First-principles data

crystal  symmetry  case  functional  remark  result
WS₂  -  neutral vacant W site (Va_W) in a sheet, sulfur-rich, 36 atoms/cell  DFT-PBEsol  doubtful: it includes the strain energy of another functional's geometry  formation enthalpy 4.23 eV
orthorhombic FeCoPd₂  Pmmm  (110) facet, 4.4 Å thick layer  DFT (r2SCAN)  doubtful: it includes the strain energy of another functional's geometry  E_surf 1.68 J/m²
Si₂AsP  -  atomically thin sheet  HSE03  doubtful  ionisation energy 6.03 eV
rhombohedral CdZnSeTe  R3m  (11-20) facet, 8.6 Å thick layer  DFT-PBEsol  -  E_surf 0.33 J/m²
trigonal In₂GaAl₃N₆  P3m1  substitutional Hg impurity at the Al site (Hg_Al) (site 2 of 3), site fraction 1/9  DFT (r2SCAN)  doubtful: the moment doesn't fit the electron count, so bands are partly filled on this k-mesh  total magnetic moment per cell 0.572 Bohr magnetons; highest spin moment of any atom 0.097 Bohr magnetons
SnHfO4  Cmmm  Sb substituting for Hf, 1 in 4  DFT (r2SCAN)  -  a-axis lattice constant 6.784 Å; b lattice parameter 6.820 Å; unit-cell edge length c 3.220 Å; average bond length at the dopant site (6 nearest neighbors) 2.101 Å; relative change in volume per atom 0.945 %
YIn3O6  Pc  -  MACE-MPA-0 (machine-learned potential)  -  formation energy referenced to the Pbcn phases of In₂O₃ and Y₂O₃ 5.779 meV per atom
triclinic Re₃Se₄Cl  P-1  atomically thin sheet, 1L  DFT (LDA)  -  ionisation energy 6.47 eV
InBP2  P3m1  (11-20) surface, 3.7 Å film  r²SCAN+SOC  doubtful: it includes the strain energy of another functional's geometry  E_surf 0.14 J/m²
monoclinic NiPt₃Si₄  Pm  substitutional As impurity at the Si site (As_Si) (next to 1 Ni, 5 Pt and 2 Si), with 6.25% arsenic  DFT (r2SCAN)  -  mean density of states in a window of roughly ±0.4 eV centred on E_F 0.276 states/eV per atom
Sc₂AlN₃  -  slab cut parallel to the (10-10) plane, film thickness ~8 Å, {211}-oriented with respect to the parent cubic axes  DFT-PBE  -  ionisation energy 3.90 eV
orthorhombic Ti₂NbN₃  Immm  (001) facet, 4.5 Å thick layer  DFT (r2SCAN)  -  work function 3.28 eV
monoclinic GeCO₄  Cc  -  DFT-PBE  doubtful  unit-cell edge length c 4.193 Å; mean bond length at the Ge site for 4-fold coordination 1.810 Å
L12 NbCo3  Pm-3m  (111) surface, 8.3 Å film  DFT-PBEsol  -  work function 4.97 eV
orthorhombic Pb₂ZrTiO₆  Pmm2  neutral Ti-on-Pb antisite (Ti_Pb), supercell size: 30 atoms  DFT-PBEsol  -  calculated widest band gap in the vicinity of the Fermi level 2.073 eV; calculated energy of the lowest unoccupied state relative to the highest occupied state 0.061 eV
NaCl-type CaS  -  substitutional Bi impurity at the S site (Bi_S), with 25% bismuth  DFT-PBEsol  -  a-axis lattice constant 5.864 Å; average bond length at the dopant site (6 nearest neighbors) 2.932 Å; relative change in volume per atom 12.83 %
cubic SnSi₃C₄  P-43m  -  DFT-PBE  -  formation enthalpy 0.08 eV atom⁻¹
trigonal YNaOS  P3m1  (11-20) facet, 6.4 Å thick layer  DFT (LDA)  -  ionisation energy 4.93 eV
W2S3Se  Pmn21  -  PBE+D3(BJ)  -  a-axis lattice constant 3.184 Å; b lattice parameter 5.509 Å; unit-cell edge length c 12.32 Å; ρ_calc 8.344 g cm⁻³; average nearest-neighbour interatomic distance 2.427 Å; average layer-to-layer distance 6.160 Å
NiAs-type ScTe  P6₃/mmc  (10-10) facet, 7.0 Å thick layer  DFT-PBE  -  mean density of states in a window of roughly ±0.2 eV centred on E_F 0.674 states/eV per atom
CoAgAl  P3m1  (11-20) surface, 7.0 Å film  DFT-PBEsol  -  calculated E_g 0.00 eV
hexagonal NbOSe  P6₃mc  atomically thin sheet, 1L  DFT (LDA)  -  mean density of states in a window of roughly ±0.2 eV centred on E_F 1.181 states/eV per atom
beta-Si3N4  P63/m  neutral N vacancy (site 1 of 2), 42-atom cell  optB88-vdW  -  total magnetic moment per cell 1 Bohr magnetons; highest spin moment of any atom 0.203 Bohr magnetons
monoclinic Sb₄S₃Te₃  Cm  atomically thin sheet, 1L  PBE+D3(BJ)  -  cleaving energy 0.45 J/m²